Task: estimate the r2SCAN result for Cu2EuLiP2 (P-3m1, #164).
Answer: density 6.16 g/cm³, energy above competing phases -27 meV/atom, cohesive energy 3.86 eV/atom and states at Fermi level 0.60 per eV per atom

Q: What does r2SCAN give for RaSrAuSi3 (Fmmm)?
A: The density is 6.36 g/cm³, the energy above competing phases is 28 meV/atom, the cohesive energy is 4.03 eV/atom and the states at Fermi level is 0.15 per eV per atom.

Task: estimate the r²SCAN+rVV10 result for I4K2Zn (P21/m, #11).
Answer: density 3.87 g/cm³, energy above competing phases -10 meV/atom and cohesive energy 2.60 eV/atom

Task: estimate the r2SCAN result for Ag3AuCd (P21/m, #11).
Answer: density 11.80 g/cm³, energy above competing phases 13 meV/atom, cohesive energy 2.71 eV/atom and states at Fermi level 0.26 per eV per atom

Task: estimate the vdW-DF-cx result for 1T-Te2Ti (P-3m1, #164).
Answer: density 6.52 g/cm³, energy above competing phases -26 meV/atom and states at Fermi level 0.50 per eV per atom
Measurements on it find a density of 6.28 g/cm³.

Task: estimate the r2SCAN result for Bi12In3AlO28 (C2) (no spin).
Answer: density 8.76 g/cm³ and cohesive energy 4.03 eV/atom

Task: estimate the r2SCAN result for Ga2Pt3Tm (P63/mmc, #194).
Answer: density 14.77 g/cm³, energy above competing phases -28 meV/atom and states at Fermi level 0.31 per eV per atom

Q: What does r2SCAN give for C2Ta2Zr (P-3m1, #164)?
A: The density is 11.61 g/cm³, the energy above competing phases is 106 meV/atom, the cohesive energy is 8.08 eV/atom and the states at Fermi level is 0.33 per eV per atom.

Task: estimate the r2SCAN result for Rh7W (Cmmm, #65).
Answer: density 13.47 g/cm³, energy above competing phases -4 meV/atom, cohesive energy 5.92 eV/atom and states at Fermi level 0.89 per eV per atom

Task: estimate the r2SCAN result for ThRh2Si2 (I4/mmm).
Answer: density 9.61 g/cm³, energy above competing phases -62 meV/atom, cohesive energy 6.36 eV/atom and states at Fermi level 0.55 per eV per atom

Task: estimate the r2SCAN result for Cs2O3Sn (Cmcm, #63).
Answer: density 5.60 g/cm³, energy above competing phases -51 meV/atom and cohesive energy 3.94 eV/atom

Q: What does r2SCAN give for AlNdNi (P-62m, #189)?
A: The density is 6.61 g/cm³, the energy above competing phases is 7 meV/atom and the states at Fermi level is 0.71 per eV per atom.

Task: estimate the r2SCAN result for TiWSi (P-62m) (no spin).
Answer: density 9.59 g/cm³, cohesive energy 6.26 eV/atom and states at Fermi level 0.822 per eV per atom

Task: estimate the r²SCAN+rVV10 result for S2Sc3Si (C2/m, #12).
Answer: density 3.38 g/cm³, energy above competing phases 20 meV/atom, cohesive energy 5.66 eV/atom and states at Fermi level 0.28 per eV per atom

Task: estimate the r2SCAN result for CoNi2Ti (Cmcm, #63).
Answer: density 8.13 g/cm³, energy above competing phases 28 meV/atom, cohesive energy 5.03 eV/atom and states at Fermi level 0.46 per eV per atom

Task: estimate the r2SCAN result for Ba3O6W (Fm-3m, #225).
Answer: density 6.62 g/cm³, energy above competing phases 106 meV/atom and cohesive energy 5.95 eV/atom

Task: estimate the r2SCAN result for Ag2AsO6V (P-1, #2).
Answer: density 5.56 g/cm³, energy above competing phases 1 meV/atom and cohesive energy 4.45 eV/atom

Task: estimate the r²SCAN+rVV10 result for Mg2HgZnSe4 (I-42m).
Answer: density 5.09 g/cm³, energy above competing phases 29 meV/atom and cohesive energy 3.09 eV/atom

Q: What does r2SCAN give for B6P (R-3m)?
A: The density is 2.61 g/cm³, the energy above competing phases is -187 meV/atom and the cohesive energy is 6.12 eV/atom.
As measured, it has a density of 2.6 g/cm³ (rhombohedral).

Task: estimate the PBEsol result for NiAs-type TiSb (P63/mmc).
Answer: density 6.61 g/cm³, energy above competing phases 61 meV/atom and states at Fermi level 0.94 per eV per atom

Task: estimate the r²SCAN+U result for La2MgNiO6 (R-3, #148).
Answer: density 6.65 g/cm³ and energy above competing phases -9 meV/atom

Q: What does r2SCAN give for Ga20O48OsSc11 (P1, #1)?
A: The density is 5.53 g/cm³, the energy above competing phases is 84 meV/atom and the cohesive energy is 5.65 eV/atom.

Task: estimate the r2SCAN result for Sc3Hf2Sb3 (Cmcm).
Answer: density 7.31 g/cm³, energy above competing phases 8 meV/atom, cohesive energy 4.91 eV/atom and states at Fermi level 0.48 per eV per atom

Q: What does r²SCAN+U+rVV10 give for AgO2Rh (P63/mmc, #194)?
A: The density is 8.00 g/cm³ and the energy above competing phases is 10 meV/atom.